{"formula": "Si–N bond-breaking reaction of Si(NH2)F2-N(SiH3)2 (a cluster representing silicon nitride) with HF and HCl in water", "case": "extra explicit H2O: 3, etchant: 1 mol/L, preassociated, mechanism: associative", "xc": "ωB97M-V/SMD//B3LYP-D4", "remark": "this method missed its lab check; a structure keeps a stray imaginary mode", "Gibbs energy of the fifth transition state relative to the separated reactants (Si-N breaks, 25 °C) [kJ/mol]": -58.5}
{"formula": "the aqueous oxidation of the Cd-Se bond of Cd(OH)(H2O)2-SeH (a cluster model of CdSe) by Br2", "case": "3 further explicit waters, etchant at 1 mol/L, multistep oxidation", "xc": "ωB97M-V/C-PCM//B3LYP-D4", "remark": "this method missed its lab check; the vibrations don't confirm a saddle; includes the metal's uptake of water; the metal may hold too few waters", "Gibbs energy of the fifth transition state relative to the separated reactants (Cd-Se breaks, 25 °C) [kJ/mol]": -107.6}